Relaxed structures from a DFT study of AlEt3 adsorbed on fluorinated rutile SnO2(110), with 4.7 terminal F and 4.7 bridging F per nm²

They can include metastable forms and reference structures, such as a clean host or a free molecule. Learned potentials proposed many of the starting structures, and made any amorphous part.

A slab (AlC6F24H15O84Sn48), relaxed in r2SCAN+rVV10 with the first 78 atoms held:
178
Lattice="11.7086 0 0 4.0184 10.9974 0 0 0 35" pbc="T T F"
F 2.622 1.834 5.001
F 5.241 3.667 5.001
F 7.865 5.499 5.001
F 10.487 7.33 5.001
F 13.108 9.16 5.001
F 4.019 10.996 5
F 7.162 0.92 5.77
F 9.783 2.751 5.77
F 12.404 4.586 5.769
F 3.317 6.419 5.77
F 5.939 8.251 5.77
F 8.559 10.085 5.769
Sn 11.705 0.003 6.897
Sn 2.618 1.837 6.897
Sn 5.239 3.67 6.898
Sn 7.86 5.502 6.898
Sn 10.481 7.336 6.897
Sn 13.102 9.168 6.897
O 9.626 0.186 7.003
O 4.697 1.655 7.011
O 12.247 2.019 7.004
O 7.318 3.487 7.01
O 3.159 3.853 7.006
O 9.939 5.321 7.011
O 5.781 5.686 7.006
O 12.559 7.154 7.012
O 8.402 7.519 7.005
O 3.473 8.987 7.01
O 11.023 9.352 7.005
O 6.094 10.82 7.011
Sn 5.851 0.004 7.1
Sn 8.472 1.837 7.101
Sn 11.093 3.67 7.098
Sn 13.714 5.503 7.1
Sn 4.627 7.336 7.1
Sn 7.248 9.169 7.099
O 7.161 0.921 8.353
O 9.782 2.755 8.352
O 12.402 4.587 8.352
O 3.316 6.42 8.352
O 5.937 8.254 8.352
O 8.558 10.087 8.352
O 11.704 0.006 8.982
O 2.617 1.838 8.983
O 5.239 3.671 8.984
O 7.86 5.503 8.984
O 10.481 7.336 8.983
O 13.102 9.17 8.983
Sn 1.308 0.92 10.277
Sn 3.929 2.753 10.277
Sn 6.55 4.586 10.278
Sn 9.171 6.419 10.278
Sn 11.792 8.252 10.277
Sn 14.413 10.085 10.277
O 9.217 0.771 10.363
Sn 7.162 0.921 10.416
O 5.106 1.071 10.364
O 11.839 2.604 10.364
Sn 9.783 2.753 10.415
O 7.727 2.903 10.363
O 2.751 4.437 10.364
Sn 12.404 4.586 10.414
O 10.348 4.736 10.364
O 5.373 6.27 10.362
Sn 3.317 6.42 10.415
O 12.969 6.569 10.362
O 7.994 8.103 10.363
Sn 5.938 8.252 10.415
O 3.882 8.402 10.363
O 10.614 9.936 10.362
Sn 8.559 10.085 10.415
O 6.503 10.235 10.362
O 11.706 0.004 11.594
O 2.618 1.837 11.595
O 5.239 3.671 11.595
O 7.86 5.504 11.595
O 10.482 7.336 11.595
O 13.102 9.169 11.594
O 7.177 0.932 12.449
O 8.543 10.075 12.449
O 9.798 2.767 12.47
O 12.403 4.59 12.476
O 3.314 6.422 12.476
O 5.921 8.243 12.47
Sn 11.706 0.006 13.635
Sn 2.616 1.839 13.632
Sn 5.238 3.672 13.632
Sn 7.859 5.504 13.636
Sn 10.479 7.335 13.628
Sn 13.104 9.171 13.627
Sn 5.85 0.005 13.697
O 9.649 0.159 13.723
O 4.676 1.684 13.714
O 12.272 1.987 13.74
O 7.297 3.52 13.729
O 3.185 3.817 13.746
O 9.914 5.356 13.745
O 5.804 5.651 13.742
O 8.421 7.488 13.723
O 3.449 9.023 13.745
O 11.043 9.323 13.712
O 6.072 10.85 13.729
Sn 8.491 1.851 13.753
Sn 11.099 3.675 13.8
Sn 13.714 5.504 13.789
O 12.533 7.192 13.751
Sn 4.621 7.333 13.8
Sn 7.23 9.157 13.755
O 7.149 0.911 15.044
O 8.574 10.093 15.047
O 9.772 2.743 15.125
O 12.405 4.586 15.118
O 3.316 6.419 15.118
O 5.952 8.26 15.126
O 11.706 0.014 15.742
O 2.641 1.806 15.739
O 5.261 3.635 15.739
O 7.854 5.509 15.742
O 10.445 7.376 15.733
O 13.076 9.215 15.729
Sn 11.799 8.241 16.946
Sn 1.305 0.93 16.99
Sn 7.164 0.934 17.047
Sn 3.915 2.772 16.972
Sn 6.541 4.595 16.984
Sn 9.171 6.415 16.984
Sn 14.417 10.084 16.976
O 11.858 2.576 17.146
O 2.77 4.413 17.13
O 10.32 4.767 17.136
O 5.391 6.243 17.145
O 12.943 6.602 17.103
O 3.862 8.44 17.128
Sn 8.552 10.083 17.053
O 9.198 0.726 17.198
O 5.093 1.086 17.226
Sn 9.787 2.758 17.208
O 7.681 2.911 17.183
Sn 12.403 4.592 17.197
Sn 3.311 6.425 17.196
O 8.041 8.104 17.198
Sn 5.932 8.252 17.208
O 10.629 9.927 17.233
O 6.518 10.282 17.191
F 11.7 0.005 18.347
F 7.858 5.505 18.348
F 13.084 9.157 18.34
F 2.64 1.835 18.357
F 5.235 3.651 18.354
F 10.49 7.363 18.352
F 9.716 2.697 19.131
F 12.384 4.619 19.114
F 3.287 6.46 19.114
F 5.994 8.297 19.13
F 6.973 0.865 19.248
F 8.744 10.206 19.261
H 11.062 9.625 19.868
H 9.229 0.179 20.231
Al 5.808 0.098 20.254
H 11.871 8.405 20.624
H 5.803 3.124 20.816
H 9.453 7.976 20.874
C 11.224 9.242 20.907
H 13.972 9.716 20.916
C 13.379 10.602 21.149
H 4.027 1.404 21.342
C 9.957 8.665 21.549
C 5.072 1.228 21.629
H 9.933 0.229 21.835
C 5.815 2.569 21.754
C 12.045 10.21 21.77
H 9.223 9.416 21.869
H 7.456 0.119 22.028
H 6.863 2.435 22.034
H 5.351 3.202 22.512
H 10.24 8.128 22.454
H 5.027 0.719 22.596
H 12.199 9.712 22.732

A slab (AlC6F24H15O84Sn48), relaxed in r2SCAN+rVV10 with the first 78 atoms held:
178
Lattice="11.7086 0 0 4.0184 10.9974 0 0 0 35" pbc="T T F"
F 2.622 1.834 5.001
F 5.241 3.667 5.001
F 7.865 5.499 5.001
F 10.487 7.33 5.001
F 13.108 9.16 5.001
F 4.019 10.996 5
F 7.162 0.92 5.77
F 9.783 2.751 5.77
F 12.404 4.586 5.769
F 3.317 6.419 5.77
F 5.939 8.251 5.77
F 8.559 10.085 5.769
Sn 11.705 0.003 6.897
Sn 2.618 1.837 6.897
Sn 5.239 3.67 6.898
Sn 7.86 5.502 6.898
Sn 10.481 7.336 6.897
Sn 13.102 9.168 6.897
O 9.626 0.186 7.003
O 4.697 1.655 7.011
O 12.247 2.019 7.004
O 7.318 3.487 7.01
O 3.159 3.853 7.006
O 9.939 5.321 7.011
O 5.781 5.686 7.006
O 12.559 7.154 7.012
O 8.402 7.519 7.005
O 3.473 8.987 7.01
O 11.023 9.352 7.005
O 6.094 10.82 7.011
Sn 5.851 0.004 7.1
Sn 8.472 1.837 7.101
Sn 11.093 3.67 7.098
Sn 13.714 5.503 7.1
Sn 4.627 7.336 7.1
Sn 7.248 9.169 7.099
O 7.161 0.921 8.353
O 9.782 2.755 8.352
O 12.402 4.587 8.352
O 3.316 6.42 8.352
O 5.937 8.254 8.352
O 8.558 10.087 8.352
O 11.704 0.006 8.982
O 2.617 1.838 8.983
O 5.239 3.671 8.984
O 7.86 5.503 8.984
O 10.481 7.336 8.983
O 13.102 9.17 8.983
Sn 1.308 0.92 10.277
Sn 3.929 2.753 10.277
Sn 6.55 4.586 10.278
Sn 9.171 6.419 10.278
Sn 11.792 8.252 10.277
Sn 14.413 10.085 10.277
O 9.217 0.771 10.363
Sn 7.162 0.921 10.416
O 5.106 1.071 10.364
O 11.839 2.604 10.364
Sn 9.783 2.753 10.415
O 7.727 2.903 10.363
O 2.751 4.437 10.364
Sn 12.404 4.586 10.414
O 10.348 4.736 10.364
O 5.373 6.27 10.362
Sn 3.317 6.42 10.415
O 12.969 6.569 10.362
O 7.994 8.103 10.363
Sn 5.938 8.252 10.415
O 3.882 8.402 10.363
O 10.614 9.936 10.362
Sn 8.559 10.085 10.415
O 6.503 10.235 10.362
O 11.706 0.004 11.594
O 2.618 1.837 11.595
O 5.239 3.671 11.595
O 7.86 5.504 11.595
O 10.482 7.336 11.595
O 13.102 9.169 11.594
O 9.797 2.763 12.45
O 7.146 0.91 12.451
O 12.419 4.599 12.469
O 3.316 6.423 12.476
O 5.935 8.255 12.476
O 8.543 10.076 12.471
Sn 11.707 0.006 13.625
Sn 2.619 1.84 13.635
Sn 5.238 3.672 13.633
Sn 7.859 5.504 13.632
Sn 10.479 7.336 13.635
Sn 13.1 9.168 13.626
O 9.647 0.158 13.713
O 4.676 1.686 13.73
Sn 8.471 1.837 13.701
O 12.271 1.992 13.725
O 7.297 3.517 13.715
O 3.185 3.82 13.74
O 9.918 5.352 13.728
O 5.806 5.65 13.746
O 12.535 7.188 13.744
O 8.424 7.484 13.743
O 11.042 9.32 13.722
O 6.071 10.856 13.744
Sn 11.111 3.684 13.752
Sn 2.011 5.508 13.799
Sn 4.626 7.337 13.789
O 3.445 9.025 13.75
Sn 7.242 9.166 13.8
Sn 9.852 10.99 13.758
O 9.769 2.748 15.045
O 7.176 0.929 15.053
O 12.394 4.574 15.125
O 3.319 6.417 15.118
O 5.938 8.25 15.118
O 8.572 10.094 15.127
O 11.682 0.05 15.725
O 2.622 1.847 15.742
O 5.263 3.639 15.742
O 7.882 5.465 15.741
O 10.472 7.34 15.741
O 13.063 9.207 15.727
Sn 14.42 10.071 16.936
Sn 1.312 0.92 16.973
Sn 3.929 2.762 16.992
Sn 9.784 2.768 17.049
Sn 6.537 4.603 16.977
Sn 9.161 6.428 16.986
Sn 11.79 8.246 16.98
Sn 7.162 0.911 17.062
O 2.772 4.409 17.15
O 5.391 6.246 17.138
O 12.941 6.599 17.132
O 8.009 8.075 17.15
O 3.855 8.434 17.096
O 6.482 10.274 17.125
O 9.24 0.762 17.218
O 5.126 1.118 17.201
O 11.82 2.558 17.199
O 7.712 2.914 17.24
Sn 12.408 4.591 17.206
O 10.302 4.744 17.184
Sn 3.315 6.424 17.197
Sn 5.93 8.259 17.197
O 10.659 9.933 17.194
Sn 8.552 10.085 17.209
F 2.614 1.836 18.346
F 10.479 7.336 18.345
F 13.107 9.198 18.337
F 15.703 10.986 18.335
F 5.258 3.671 18.361
F 7.856 5.486 18.356
F 12.341 4.532 19.13
F 3.287 6.471 19.115
F 5.885 8.316 19.116
F 8.602 10.131 19.13
F 7.433 0.964 19.279
F 9.598 2.696 19.253
H 9.932 0.456 19.93
H 12.086 2.001 20.058
Al 8.485 1.881 20.279
H 3.762 9.709 20.623
H 13.816 9.115 20.684
H 1.059 0.588 20.884
H 7.876 4.879 20.851
C 9.989 0.265 21.023
C 12.224 1.522 21.027
C 14.514 9.819 21.131
H 8.974 0.251 21.484
H 1.139 2.189 21.621
H 6.618 2.821 21.609
C 10.885 1.302 21.719
C 7.706 2.879 21.728
H 10.378 2.274 21.811
C 8.154 4.351 21.764
H 9.236 4.448 21.872
H 14.646 9.564 22.183
H 7.691 4.881 22.598
H 11.025 0.96 22.749
H 7.921 2.392 22.685

A slab (AlC6F24H15O84Sn48), relaxed in r2SCAN+rVV10 with the first 78 atoms held:
178
Lattice="11.7086 0 0 4.0184 10.9974 0 0 0 35" pbc="T T F"
F 2.622 1.834 5.001
F 5.241 3.667 5.001
F 7.865 5.499 5.001
F 10.487 7.33 5.001
F 13.108 9.16 5.001
F 4.019 10.996 5
F 7.162 0.92 5.77
F 9.783 2.751 5.77
F 12.404 4.586 5.769
F 3.317 6.419 5.77
F 5.939 8.251 5.77
F 8.559 10.085 5.769
Sn 11.705 0.003 6.897
Sn 2.618 1.837 6.897
Sn 5.239 3.67 6.898
Sn 7.86 5.502 6.898
Sn 10.481 7.336 6.897
Sn 13.102 9.168 6.897
O 9.626 0.186 7.003
O 4.697 1.655 7.011
O 12.247 2.019 7.004
O 7.318 3.487 7.01
O 3.159 3.853 7.006
O 9.939 5.321 7.011
O 5.781 5.686 7.006
O 12.559 7.154 7.012
O 8.402 7.519 7.005
O 3.473 8.987 7.01
O 11.023 9.352 7.005
O 6.094 10.82 7.011
Sn 5.851 0.004 7.1
Sn 8.472 1.837 7.101
Sn 11.093 3.67 7.098
Sn 13.714 5.503 7.1
Sn 4.627 7.336 7.1
Sn 7.248 9.169 7.099
O 7.161 0.921 8.353
O 9.782 2.755 8.352
O 12.402 4.587 8.352
O 3.316 6.42 8.352
O 5.937 8.254 8.352
O 8.558 10.087 8.352
O 11.704 0.006 8.982
O 2.617 1.838 8.983
O 5.239 3.671 8.984
O 7.86 5.503 8.984
O 10.481 7.336 8.983
O 13.102 9.17 8.983
Sn 1.308 0.92 10.277
Sn 3.929 2.753 10.277
Sn 6.55 4.586 10.278
Sn 9.171 6.419 10.278
Sn 11.792 8.252 10.277
Sn 14.413 10.085 10.277
O 9.217 0.771 10.363
Sn 7.162 0.921 10.416
O 5.106 1.071 10.364
O 11.839 2.604 10.364
Sn 9.783 2.753 10.415
O 7.727 2.903 10.363
O 2.751 4.437 10.364
Sn 12.404 4.586 10.414
O 10.348 4.736 10.364
O 5.373 6.27 10.362
Sn 3.317 6.42 10.415
O 12.969 6.569 10.362
O 7.994 8.103 10.363
Sn 5.938 8.252 10.415
O 3.882 8.402 10.363
O 10.614 9.936 10.362
Sn 8.559 10.085 10.415
O 6.503 10.235 10.362
O 11.706 0.004 11.594
O 2.618 1.837 11.595
O 5.239 3.671 11.595
O 7.86 5.504 11.595
O 10.482 7.336 11.595
O 13.102 9.169 11.594
O 7.177 0.932 12.45
O 8.542 10.075 12.449
O 9.798 2.767 12.47
O 12.403 4.59 12.476
O 3.314 6.422 12.476
O 5.921 8.243 12.47
Sn 11.706 0.007 13.635
Sn 2.616 1.839 13.632
Sn 5.238 3.672 13.632
Sn 7.858 5.504 13.636
Sn 10.479 7.335 13.628
Sn 13.104 9.171 13.627
Sn 5.85 0.005 13.698
O 9.649 0.159 13.723
O 4.676 1.684 13.715
O 12.272 1.987 13.74
O 7.297 3.52 13.729
O 3.185 3.817 13.746
O 9.914 5.356 13.745
O 5.803 5.651 13.742
O 8.421 7.488 13.723
O 3.449 9.023 13.745
O 11.043 9.323 13.713
O 6.072 10.851 13.729
Sn 8.49 1.851 13.754
Sn 11.099 3.675 13.8
Sn 13.713 5.504 13.789
O 12.533 7.192 13.751
Sn 4.621 7.333 13.8
Sn 7.23 9.157 13.755
O 7.148 0.912 15.044
O 8.574 10.093 15.048
O 9.772 2.743 15.125
O 12.405 4.586 15.118
O 3.316 6.419 15.118
O 5.952 8.26 15.126
O 11.706 0.014 15.742
O 2.64 1.806 15.74
O 5.261 3.635 15.739
O 7.854 5.509 15.742
O 10.444 7.376 15.733
O 13.076 9.215 15.729
Sn 11.799 8.241 16.945
Sn 1.304 0.93 16.99
Sn 7.164 0.934 17.048
Sn 3.915 2.772 16.972
Sn 6.541 4.595 16.985
Sn 9.171 6.415 16.984
Sn 14.417 10.084 16.976
O 11.857 2.576 17.146
O 2.77 4.413 17.13
O 10.32 4.768 17.136
O 5.39 6.243 17.145
O 12.943 6.603 17.102
O 3.862 8.44 17.128
Sn 8.552 10.083 17.054
O 9.198 0.726 17.198
O 5.092 1.086 17.226
Sn 9.786 2.759 17.208
O 7.68 2.911 17.184
Sn 12.402 4.592 17.197
Sn 3.31 6.425 17.196
O 8.041 8.104 17.198
Sn 5.931 8.252 17.208
O 10.628 9.927 17.233
O 6.517 10.282 17.192
F 11.699 0.005 18.347
F 7.858 5.506 18.348
F 13.084 9.156 18.339
F 2.639 1.836 18.358
F 5.235 3.651 18.355
F 10.49 7.363 18.352
F 9.716 2.698 19.131
F 12.383 4.621 19.114
F 3.286 6.462 19.114
F 5.994 8.297 19.13
F 6.972 0.862 19.249
F 8.747 10.201 19.262
H 11.07 9.624 19.868
H 9.231 0.177 20.234
Al 5.814 0.086 20.257
H 11.879 8.397 20.61
H 5.786 3.112 20.834
H 9.463 7.966 20.865
C 11.233 9.231 20.903
H 13.982 9.708 20.901
C 13.388 10.591 21.146
H 4.033 1.37 21.371
C 9.968 8.65 21.544
C 5.082 1.204 21.645
H 9.946 0.212 21.835
C 5.814 2.551 21.769
C 12.059 10.191 21.772
H 9.236 9.399 21.872
H 7.47 0.096 22.042
H 6.866 2.424 22.035
H 10.254 8.106 22.444
H 5.354 3.175 22.536
H 5.054 0.69 22.61
H 12.221 9.682 22.727

A slab (AlC6F24H15O84Sn48), relaxed in r2SCAN+rVV10 with the first 78 atoms held:
178
Lattice="11.7086 0 0 4.0184 10.9974 0 0 0 35" pbc="T T F"
F 2.622 1.834 5.001
F 5.241 3.667 5.001
F 7.865 5.499 5.001
F 10.487 7.33 5.001
F 13.108 9.16 5.001
F 4.019 10.996 5
F 7.162 0.92 5.77
F 9.783 2.751 5.77
F 12.404 4.586 5.769
F 3.317 6.419 5.77
F 5.939 8.251 5.77
F 8.559 10.085 5.769
Sn 11.705 0.003 6.897
Sn 2.618 1.837 6.897
Sn 5.239 3.67 6.898
Sn 7.86 5.502 6.898
Sn 10.481 7.336 6.897
Sn 13.102 9.168 6.897
O 9.626 0.186 7.003
O 4.697 1.655 7.011
O 12.247 2.019 7.004
O 7.318 3.487 7.01
O 3.159 3.853 7.006
O 9.939 5.321 7.011
O 5.781 5.686 7.006
O 12.559 7.154 7.012
O 8.402 7.519 7.005
O 3.473 8.987 7.01
O 11.023 9.352 7.005
O 6.094 10.82 7.011
Sn 5.851 0.004 7.1
Sn 8.472 1.837 7.101
Sn 11.093 3.67 7.098
Sn 13.714 5.503 7.1
Sn 4.627 7.336 7.1
Sn 7.248 9.169 7.099
O 7.161 0.921 8.353
O 9.782 2.755 8.352
O 12.402 4.587 8.352
O 3.316 6.42 8.352
O 5.937 8.254 8.352
O 8.558 10.087 8.352
O 11.704 0.006 8.982
O 2.617 1.838 8.983
O 5.239 3.671 8.984
O 7.86 5.503 8.984
O 10.481 7.336 8.983
O 13.102 9.17 8.983
Sn 1.308 0.92 10.277
Sn 3.929 2.753 10.277
Sn 6.55 4.586 10.278
Sn 9.171 6.419 10.278
Sn 11.792 8.252 10.277
Sn 14.413 10.085 10.277
O 9.217 0.771 10.363
Sn 7.162 0.921 10.416
O 5.106 1.071 10.364
O 11.839 2.604 10.364
Sn 9.783 2.753 10.415
O 7.727 2.903 10.363
O 2.751 4.437 10.364
Sn 12.404 4.586 10.414
O 10.348 4.736 10.364
O 5.373 6.27 10.362
Sn 3.317 6.42 10.415
O 12.969 6.569 10.362
O 7.994 8.103 10.363
Sn 5.938 8.252 10.415
O 3.882 8.402 10.363
O 10.614 9.936 10.362
Sn 8.559 10.085 10.415
O 6.503 10.235 10.362
O 11.706 0.004 11.594
O 2.618 1.837 11.595
O 5.239 3.671 11.595
O 7.86 5.504 11.595
O 10.482 7.336 11.595
O 13.102 9.169 11.594
O 7.146 0.91 12.448
O 9.8 2.766 12.449
O 12.42 4.598 12.47
O 3.318 6.419 12.476
O 5.937 8.251 12.476
O 8.542 10.073 12.469
Sn 11.706 0.005 13.632
Sn 2.618 1.836 13.635
Sn 5.237 3.67 13.628
Sn 7.862 5.505 13.629
Sn 10.483 7.335 13.636
Sn 13.102 9.169 13.631
O 9.646 0.159 13.711
O 4.675 1.684 13.726
Sn 8.473 1.839 13.693
O 12.269 1.99 13.728
O 7.298 3.517 13.712
O 3.184 3.818 13.745
O 9.919 5.351 13.725
O 5.808 5.648 13.75
O 12.538 7.19 13.744
O 8.427 7.484 13.745
O 3.447 9.024 13.747
O 11.044 9.32 13.728
O 6.068 10.853 13.743
Sn 11.113 3.683 13.755
Sn 2.012 5.507 13.8
Sn 4.627 7.336 13.79
Sn 7.242 9.165 13.8
Sn 9.85 10.988 13.752
O 7.179 0.929 15.04
O 9.769 2.741 15.046
O 12.39 4.58 15.126
O 3.316 6.422 15.118
O 5.935 8.254 15.119
O 8.568 10.098 15.124
O 11.674 0.043 15.741
O 2.616 1.833 15.742
O 5.266 3.626 15.733
O 7.894 5.463 15.733
O 10.486 7.332 15.742
O 13.077 9.213 15.741
Sn 1.309 0.915 16.988
Sn 7.151 0.913 17.04
Sn 3.923 2.76 16.979
Sn 6.541 4.6 16.954
Sn 9.168 6.427 16.983
Sn 11.798 8.248 16.985
Sn 14.425 10.069 16.976
Sn 9.789 2.764 17.05
O 2.771 4.404 17.13
O 5.396 6.238 17.105
O 12.949 6.601 17.142
O 8.019 8.074 17.132
O 3.862 8.43 17.129
O 6.481 10.265 17.142
O 5.119 1.117 17.192
O 11.823 2.561 17.189
O 7.716 2.913 17.228
Sn 12.41 4.592 17.208
O 10.3 4.74 17.195
Sn 3.321 6.418 17.197
Sn 5.938 8.249 17.197
O 10.658 9.932 17.175
Sn 8.552 10.082 17.206
O 9.228 0.76 17.269
F 2.621 1.839 18.346
F 5.26 3.677 18.348
F 7.85 5.482 18.346
F 10.481 7.339 18.345
F 11.685 0.009 18.36
F 13.101 9.194 18.36
F 12.344 4.546 19.129
F 3.339 6.391 19.114
F 5.957 8.224 19.114
F 8.626 10.135 19.127
F 7.329 0.958 19.229
F 9.627 2.623 19.269
H 7.314 3.262 19.965
Al 8.672 1.503 20.143
H 5.105 1.834 20.221
H 14.258 10.718 20.781
H 9.127 4.642 20.993
H 7.601 5.522 20.983
C 7.335 3.397 21.059
H 5.367 4.199 21.058
H 11.938 9.707 21.143
C 5.166 2.06 21.285
C 9.466 0.246 21.356
C 8.116 4.657 21.401
H 7.833 2.528 21.579
C 5.888 3.373 21.551
H 4.147 2.096 21.67
H 5.669 1.217 21.769
C 12.478 10.235 21.932
H 10.006 0.765 22.154
H 8.176 4.785 22.482
H 12.983 9.483 22.539
H 5.891 3.598 22.622
H 11.732 10.72 22.566

A slab (AlC6F24H15O84Sn48), relaxed in r2SCAN+rVV10 with the first 78 atoms held:
178
Lattice="11.7086 0 0 4.0184 10.9974 0 0 0 35" pbc="T T F"
F 2.622 1.834 5.001
F 5.241 3.667 5.001
F 7.865 5.499 5.001
F 10.487 7.33 5.001
F 13.108 9.16 5.001
F 4.019 10.996 5
F 7.162 0.92 5.77
F 9.783 2.751 5.77
F 12.404 4.586 5.769
F 3.317 6.419 5.77
F 5.939 8.251 5.77
F 8.559 10.085 5.769
Sn 11.705 0.003 6.897
Sn 2.618 1.837 6.897
Sn 5.239 3.67 6.898
Sn 7.86 5.502 6.898
Sn 10.481 7.336 6.897
Sn 13.102 9.168 6.897
O 9.626 0.186 7.003
O 4.697 1.655 7.011
O 12.247 2.019 7.004
O 7.318 3.487 7.01
O 3.159 3.853 7.006
O 9.939 5.321 7.011
O 5.781 5.686 7.006
O 12.559 7.154 7.012
O 8.402 7.519 7.005
O 3.473 8.987 7.01
O 11.023 9.352 7.005
O 6.094 10.82 7.011
Sn 5.851 0.004 7.1
Sn 8.472 1.837 7.101
Sn 11.093 3.67 7.098
Sn 13.714 5.503 7.1
Sn 4.627 7.336 7.1
Sn 7.248 9.169 7.099
O 7.161 0.921 8.353
O 9.782 2.755 8.352
O 12.402 4.587 8.352
O 3.316 6.42 8.352
O 5.937 8.254 8.352
O 8.558 10.087 8.352
O 11.704 0.006 8.982
O 2.617 1.838 8.983
O 5.239 3.671 8.984
O 7.86 5.503 8.984
O 10.481 7.336 8.983
O 13.102 9.17 8.983
Sn 1.308 0.92 10.277
Sn 3.929 2.753 10.277
Sn 6.55 4.586 10.278
Sn 9.171 6.419 10.278
Sn 11.792 8.252 10.277
Sn 14.413 10.085 10.277
O 9.217 0.771 10.363
Sn 7.162 0.921 10.416
O 5.106 1.071 10.364
O 11.839 2.604 10.364
Sn 9.783 2.753 10.415
O 7.727 2.903 10.363
O 2.751 4.437 10.364
Sn 12.404 4.586 10.414
O 10.348 4.736 10.364
O 5.373 6.27 10.362
Sn 3.317 6.42 10.415
O 12.969 6.569 10.362
O 7.994 8.103 10.363
Sn 5.938 8.252 10.415
O 3.882 8.402 10.363
O 10.614 9.936 10.362
Sn 8.559 10.085 10.415
O 6.503 10.235 10.362
O 11.706 0.004 11.594
O 2.618 1.837 11.595
O 5.239 3.671 11.595
O 7.86 5.504 11.595
O 10.482 7.336 11.595
O 13.102 9.169 11.594
O 8.545 10.075 12.45
O 7.177 0.932 12.451
O 9.797 2.765 12.471
O 12.402 4.59 12.476
O 3.314 6.422 12.476
O 5.921 8.243 12.469
Sn 11.706 0.007 13.634
Sn 2.618 1.838 13.632
Sn 5.238 3.672 13.633
Sn 7.858 5.503 13.635
Sn 10.479 7.335 13.626
Sn 13.105 9.171 13.626
Sn 5.852 0.005 13.7
O 9.65 0.159 13.722
O 4.677 1.685 13.715
O 12.273 1.988 13.742
O 7.296 3.519 13.73
O 3.185 3.817 13.746
O 9.913 5.355 13.744
O 5.803 5.651 13.74
O 8.421 7.487 13.725
O 3.45 9.023 13.744
O 11.044 9.323 13.713
O 6.072 10.851 13.728
Sn 8.489 1.85 13.758
Sn 11.098 3.675 13.799
Sn 13.714 5.504 13.789
O 12.534 7.193 13.751
Sn 4.621 7.333 13.8
Sn 7.23 9.157 13.752
O 8.569 10.097 15.045
O 7.149 0.91 15.053
O 9.771 2.744 15.127
O 12.406 4.586 15.118
O 3.319 6.417 15.118
O 5.953 8.258 15.125
O 11.704 0.015 15.74
O 2.647 1.804 15.741
O 5.26 3.637 15.742
O 7.85 5.503 15.743
O 10.447 7.373 15.726
O 13.081 9.219 15.727
Sn 11.803 8.241 16.936
Sn 1.303 0.933 16.985
Sn 3.918 2.772 16.977
Sn 6.541 4.59 16.992
Sn 9.17 6.415 16.973
Sn 8.545 10.089 17.049
Sn 14.42 10.085 16.98
Sn 7.171 0.918 17.062
O 11.86 2.581 17.149
O 2.767 4.411 17.138
O 10.319 4.769 17.125
O 5.392 6.241 17.15
O 12.948 6.606 17.096
O 3.863 8.439 17.132
O 9.205 0.729 17.194
O 5.101 1.088 17.24
Sn 9.785 2.761 17.209
O 7.675 2.901 17.201
Sn 12.4 4.596 17.196
Sn 3.312 6.423 17.197
O 8.043 8.105 17.199
Sn 5.932 8.25 17.207
O 10.616 9.913 17.219
O 6.512 10.281 17.183
F 11.706 0.007 18.345
F 7.863 5.507 18.346
F 10.504 7.351 18.335
F 13.074 9.175 18.337
F 2.636 1.835 18.356
F 5.232 3.652 18.361
F 9.725 2.729 19.13
F 12.363 4.658 19.115
F 3.278 6.466 19.115
F 6.011 8.294 19.13
F 7.026 0.684 19.28
F 8.675 10.238 19.253
H 10.665 9.16 19.932
H 8.478 7.662 20.061
Al 5.802 0.01 20.278
H 11.79 7.139 20.624
H 12.911 8.493 20.687
H 3.181 1.59 20.852
H 9.576 6.54 20.886
C 8.883 7.37 21.03
C 10.826 9.043 21.026
C 12.011 8.075 21.134
H 11.185 9.993 21.486
H 5.543 2.088 21.604
H 8.044 7.01 21.625
C 5.125 1.082 21.726
C 9.546 8.553 21.722
C 3.588 1.151 21.764
H 8.806 9.361 21.815
H 3.134 0.164 21.873
H 12.206 7.864 22.185
H 3.244 1.765 22.599
H 5.514 0.718 22.683
H 9.821 8.304 22.751
